First-principles data

crystal & symmetry & theory & result \\
\hline
LaIrGe$_{2}$ & Cmcm & DFT-r2SCAN & second-order elastic constant C$_{11}$ 164 GPa; second-order elastic constant C$_{12}$ 73.2 GPa; second-order elastic constant C$_{13}$ 72.4 GPa; second-order elastic constant C$_{22}$ 197 GPa; second-order elastic constant C$_{23}$ 99.4 GPa; second-order elastic constant C$_{33}$ 176 GPa \\
Ba2Pt6GaSn & C2/m & DFT-r2SCAN & second-order elastic constant C$_{11}$ 134 GPa; second-order elastic constant C$_{12}$ 77.8 GPa; second-order elastic constant C$_{13}$ 74.8 GPa; second-order elastic constant C$_{22}$ 151 GPa; second-order elastic constant C$_{23}$ 69.9 GPa; second-order elastic constant C$_{33}$ 147 GPa \\
KTaSiS5 & P-1 & DFT-r2SCAN & second-order elastic constant C$_{11}$ 85.7 GPa; second-order elastic constant C$_{12}$ 4.9 GPa; second-order elastic constant C$_{13}$ 11.9 GPa; second-order elastic constant C$_{22}$ 24.6 GPa; second-order elastic constant C$_{23}$ 19.4 GPa; second-order elastic constant C$_{33}$ 48.0 GPa \\
Y$_{2}$Nb$_{2}$C$_{3}$ & C2/m & DFT-r2SCAN & second-order elastic constant C$_{46}$ 6.7 GPa \\
C$_{13}$H$_{10}$Cl$_{2}$O$_{3}$S & P-1 & r2SCAN+rVV10 & second-order elastic constant C$_{11}$ 21.2 GPa; second-order elastic constant C$_{12}$ 8.5 GPa; second-order elastic constant C$_{13}$ 10.2 GPa; second-order elastic constant C$_{22}$ 23.1 GPa; second-order elastic constant C$_{23}$ 9.2 GPa; second-order elastic constant C$_{33}$ 15.3 GPa \\
YTi$_{2}$Ga$_{4}$ & I4/mmm & DFT-r2SCAN & second-order elastic constant C$_{11}$ 199 GPa; second-order elastic constant C$_{12}$ 80.1 GPa; second-order elastic constant C$_{13}$ 49.9 GPa; second-order elastic constant C$_{33}$ 171 GPa; second-order elastic constant C$_{44}$ 47.4 GPa; second-order elastic constant C$_{66}$ 97.8 GPa \\
Na2ZnU2(C2O4)6·4H2O & P-1 & r2SCAN+U & second-order elastic constant C$_{24}$ 3.6 GPa; second-order elastic constant C$_{25}$ -1.5 GPa; second-order elastic constant C$_{26}$ -6.5 GPa; second-order elastic constant C$_{34}$ -0.4 GPa; second-order elastic constant C$_{35}$ -3.3 GPa; second-order elastic constant C$_{36}$ -7.7 GPa \\
Y2Rh5SnSi2 & P4/mbm & DFT-r2SCAN & second-order elastic constant C$_{11}$ 233 GPa; second-order elastic constant C$_{12}$ 112 GPa; second-order elastic constant C$_{13}$ 126 GPa; second-order elastic constant C$_{33}$ 261 GPa; second-order elastic constant C$_{44}$ 67.4 GPa; second-order elastic constant C$_{66}$ 73.1 GPa \\
CaSnO$_{3}$ & Imma & DFT-r2SCAN & second-order elastic constant C$_{11}$ 287 GPa; second-order elastic constant C$_{12}$ 85.3 GPa; second-order elastic constant C$_{13}$ 115 GPa; second-order elastic constant C$_{22}$ 282 GPa; second-order elastic constant C$_{23}$ 114 GPa; second-order elastic constant C$_{33}$ 327 GPa \\
Ba$_{3}$SrMg$_{2}$Si$_{4}$O$_{14}$ & Cm & DFT-r2SCAN & second-order elastic constant C$_{46}$ -1.4 GPa \\
Ba$_{2}$MgPd$_{3}$Sb$_{4}$ & P-4m2 & r2SCAN+rVV10 & second-order elastic constant C$_{11}$ 109 GPa; second-order elastic constant C$_{12}$ 46.6 GPa; second-order elastic constant C$_{13}$ 57.3 GPa; second-order elastic constant C$_{33}$ 103 GPa; second-order elastic constant C$_{44}$ 32.5 GPa; second-order elastic constant C$_{66}$ 28.0 GPa \\
TiWMn$_{2}$ & Fm-3m & DFT-r2SCAN & second-order elastic constant C$_{11}$ 515 GPa; second-order elastic constant C$_{12}$ 131 GPa; second-order elastic constant C$_{44}$ 105 GPa \\
Mn$_{4}$Ni$_{5}$Zn & P4/mmm & DFT-r2SCAN & second-order elastic constant C$_{11}$ 202 GPa; second-order elastic constant C$_{12}$ 148 GPa; second-order elastic constant C$_{13}$ 121 GPa; second-order elastic constant C$_{33}$ 211 GPa; second-order elastic constant C$_{44}$ 123 GPa; second-order elastic constant C$_{66}$ 128 GPa \\
CaRhAl$_{4}$Si$_{2}$ & P4/mmm & DFT-r2SCAN & second-order elastic constant C$_{11}$ 169 GPa; second-order elastic constant C$_{12}$ 58.8 GPa; second-order elastic constant C$_{13}$ 62.3 GPa; second-order elastic constant C$_{33}$ 182 GPa; second-order elastic constant C$_{44}$ 65.4 GPa; second-order elastic constant C$_{66}$ 53.5 GPa \\
Sn$_{3}$Te$_{3}$Se & P2$_{1}$/m & r2SCAN+rVV10 & second-order elastic constant C$_{46}$ 0.1 GPa \\
La8CoRh2 & C2/m & DFT-r2SCAN & second-order elastic constant C$_{46}$ -0.6 GPa \\
MgPd$_{6}$Al & P4/mmm & DFT-r2SCAN & second-order elastic constant C$_{11}$ 234 GPa; second-order elastic constant C$_{12}$ 92.6 GPa; second-order elastic constant C$_{13}$ 153 GPa; second-order elastic constant C$_{33}$ 189 GPa; second-order elastic constant C$_{44}$ 77.8 GPa; second-order elastic constant C$_{66}$ 12.6 GPa \\
La$_{3}$Y$_{13}$O$_{24}$ & P1 & DFT-r2SCAN & second-order elastic constant C$_{44}$ 62.5 GPa; second-order elastic constant C$_{55}$ 56.5 GPa; second-order elastic constant C$_{66}$ 56.3 GPa; second-order elastic constant C$_{14}$ -0.3 GPa; second-order elastic constant C$_{15}$ -0.4 GPa; second-order elastic constant C$_{16}$ -0.3 GPa \\
MnCu$_{8}$Zn$_{2}$ & P-1 & DFT-r2SCAN & second-order elastic constant C$_{45}$ 21.4 GPa; second-order elastic constant C$_{46}$ 15.8 GPa; second-order elastic constant C$_{56}$ 4.2 GPa \\
Ca$_{2}$Ir$_{3}$Ga & R-3m & DFT-r2SCAN & second-order elastic constant C$_{11}$ 241 GPa; second-order elastic constant C$_{12}$ 130 GPa; second-order elastic constant C$_{13}$ 91.1 GPa; second-order elastic constant C$_{33}$ 238 GPa; second-order elastic constant C$_{44}$ 48.1 GPa; second-order elastic constant C$_{14}$ 7.6 GPa \\
Zr$_{6}$CON & P4$_{2}$nm & DFT-r2SCAN & second-order elastic constant C$_{11}$ 213 GPa; second-order elastic constant C$_{12}$ 200 GPa; second-order elastic constant C$_{13}$ 95.2 GPa; second-order elastic constant C$_{33}$ 350 GPa; second-order elastic constant C$_{44}$ 119 GPa; second-order elastic constant C$_{66}$ 108 GPa \\
Ca$_{3}$Ni$_{2}$Zn$_{9}$ & Immm & DFT-r2SCAN & second-order elastic constant C$_{11}$ 137 GPa; second-order elastic constant C$_{12}$ 44.8 GPa; second-order elastic constant C$_{13}$ 52.9 GPa; second-order elastic constant C$_{22}$ 88.4 GPa; second-order elastic constant C$_{23}$ 47.7 GPa; second-order elastic constant C$_{33}$ 96.2 GPa \\
Y4Co2Ga5 & P2/m & DFT-r2SCAN & second-order elastic constant C$_{44}$ 47.3 GPa; second-order elastic constant C$_{55}$ 32.3 GPa; second-order elastic constant C$_{66}$ 48.5 GPa; second-order elastic constant C$_{15}$ -0.1 GPa; second-order elastic constant C$_{25}$ -0.6 GPa; second-order elastic constant C$_{35}$ 3.3 GPa \\
C$_{10}$H$_{9}$ClN$_{4}$S & P-1 & r2SCAN+rVV10 & second-order elastic constant C$_{11}$ 19.5 GPa; second-order elastic constant C$_{12}$ 9.6 GPa; second-order elastic constant C$_{13}$ 11.6 GPa; second-order elastic constant C$_{22}$ 12.5 GPa; second-order elastic constant C$_{23}$ 10.7 GPa; second-order elastic constant C$_{33}$ 21.1 GPa \\